DFT results

According to ωB97X-D3(BJ), the metathesis reaction MoI4 + SiCl4 → MoClI3 + SiCl3I in the gas phase has a reaction entropy at 298 K and 1 bar of 29.8 J/(mol K) and a zero-point contribution to the reaction enthalpy of -0.6 kJ/mol.